DFT results

Within PET-MAD-S 1.6 (machine-learned potential), Sr4Rh4PbSi3 in I4mm (remark: doubtful: it relaxed to a cell whose proportions differ from the given one's by over 8%) is found to have a formation energy of -0.73 eV per atom.
Within AM05, TiAg2 in Cmcm (remark: not the ground state; doubtful: it includes the strain energy of another functional's geometry) is found to have a formation energy of 0.02 eV per atom.
TaNiGa in P-62m was studied in SCAN (remark: doubtful: it includes the strain energy of another functional's geometry), where its formation energy equals -0.39 eV per atom.
Within r²SCAN+SOC, Ta5Pb in Cmmm is found to have a formation energy of 0.12 eV per atom.
Within DFT-PBEsol, MnCu2Ga in P4/mmm (remark: not the ground state) is found to have a formation energy of -0.03 eV per atom.
Sc4As3Te in Cmmm was studied in DFT-PBEsol, where its formation energy equals -1.39 eV per atom.
Within HSE06+D3(BJ), Ca2O2BrCl in C2/m is found to have a formation energy of -2.33 eV per atom.
Within DFT-HSE06, WMo8 in I4/mmm is found to have a formation energy of 0.00 eV per atom.
Within DFT-HSE06, AuCuHgSiS4 in I-4 is found to have a formation energy of -0.39 eV per atom.
BaPtSe6 in P-1 was studied in DFT-r2SCAN, where its formation energy equals -0.64 eV per atom.
LaAuZnP2 in P3m1 was studied in DFT-HSE06, where its formation energy equals -0.86 eV per atom.
BeCuAgGeSe4 in I-4 was studied in DFT-HSE06, where its formation energy equals -0.42 eV per atom.